r²SCAN+D3(BJ) run on C14H16N2O6 (P-1), under an applied pressure of 2 GPa finished: lowest zone-centre optic mode frequency (negative when imaginary) = 64.58 cm⁻¹
r²SCAN run on TaNbAs2 (Imm2) finished: lowest zone-centre optic mode frequency (negative when imaginary) = 132.6 cm⁻¹
HSE run on LaGa2 (P6/mmm), +2% axial strain along [1-100] at fixed cross-section finished: lowest zone-centre optic mode frequency (negative when imaginary) = 59.62 cm⁻¹
MACE-MPA-0+D3(BJ) (machine-learned potential) run on Na2MnSiSe4 (P-4) (remark: doubtful: it relaxed to a cell whose proportions differ from the given one's by over 8%) finished: lowest zone-centre optic mode frequency (negative when imaginary) = -45.61 cm⁻¹
HSE run on YScCTe (P6_3mc) finished: lowest zone-centre optic mode frequency (negative when imaginary) = 76.75 cm⁻¹
MACE-MPA-0 (machine-learned potential) run on Zr2MnNi2 (Immm) finished: lowest zone-centre optic mode frequency (negative when imaginary) = 127.4 cm⁻¹
r²SCAN+D3(BJ) run on C16H12N2O8PtS4 (P-1), at 8 GPa finished: lowest zone-centre optic mode frequency (negative when imaginary) = 80.37 cm⁻¹
PET-MAD-S 1.6 (machine-learned potential) run on Y2ScInP4 (I-4m2) finished: lowest zone-centre optic mode frequency (negative when imaginary) = 35.73 cm⁻¹